TiMnSi2 (P2_1), +1% uniaxial strain along [001]; GGA-PBEsol; total magnetic moment per atom 0.12 μ_B/atom
AgCoAs2O7 (P2_1); PBE+U; total magnetic moment per atom 0.18 μ_B/atom
MnSb2O4 (P4_2/mbc); r²SCAN; total magnetic moment per atom 0.00 μ_B/atom
Na2ZnFeF7 (Ima2); r²SCAN; total magnetic moment per atom 0.00 μ_B/atom
VPtTe4 (P2/m); DFT-LDA; total magnetic moment per atom 0.25 μ_B/atom
CrNbO4 (Cmmm); LAK; total magnetic moment per atom 0.50 μ_B/atom
MgCoO2 (Pmn21), +2% biaxial strain in the (010) plane; HSE03; total magnetic moment per atom 0.75 μ_B/atom
CoNiIn2 (P4/mmm), -2.4% biaxial strain in the (001) plane; RPBE; total magnetic moment per atom 0.18 μ_B/atom
SrBi2TiO6 (P4/mmm); GGA-PBEsol; total magnetic moment per atom 0.20 μ_B/atom
MnBi (P6_3/mmc); GGA-PBE; total magnetic moment per atom 1.73 μ_B/atom; vs measured: saturation moment per atom 1.92 μB (NiAs type, low-temperature phase)
MnNiO2 (P4/mmm); GGA-PBE; total magnetic moment per atom 1.55 μ_B/atom
Ni6GaAl (P4/mmm); GGA-PBEsol; total magnetic moment per atom 0.18 μ_B/atom
PtPd2Ni (Pmm2); optB88-vdW; total magnetic moment per atom 0.42 μ_B/atom
ordered Hf0.5Ti0.5VO4 (P2), +1.6% biaxial strain in the (001) plane; PW91; total magnetic moment per atom 0.17 μ_B/atom
Mn2ReCSn (P4/mmm), +0.5% biaxial strain in the (001) plane; SCAN; total magnetic moment per atom 1.02 μ_B/atom
CdMnS2 (Cm); AM05; total magnetic moment per atom 0.00 μ_B/atom
EuMnIn4 (Pmma); PBE+U; total magnetic moment per atom 0.72 μ_B/atom
FeIrNi2 (Pmm2), +1% uniaxial strain along [010]; GGA-PBE; total magnetic moment per atom 1.05 μ_B/atom
SrFeCO2 (P4/mmm), +2.4% biaxial strain in the (100) plane, other dimensions held; GGA-PBEsol; total magnetic moment per atom 0.34 μ_B/atom
LiFe6P4 (P-6m2); r²SCAN; total magnetic moment per atom 0.95 μ_B/atom
CrMnO4 (Cmmm); HSE; total magnetic moment per atom 0.17 μ_B/atom; vs measured: Mn0.5Cr0.5O2 (alloy, orthorhombically distorted rutile, CaCl2 type, Pnnm): saturation moment per atom 0.107 μB
RuCo4Ni2 (Cm), +0.8% biaxial strain in the (010) plane; GGA-PBEsol; total magnetic moment per atom 1.07 μ_B/atom
VSn2S2Se4 (Cm), +2.25% biaxial strain in the (001) plane; DFT-LDA; total magnetic moment per atom 0.09 μ_B/atom
MnCoNi2 (Pmmm); DFT-LDA; total magnetic moment per atom 0.00 μ_B/atom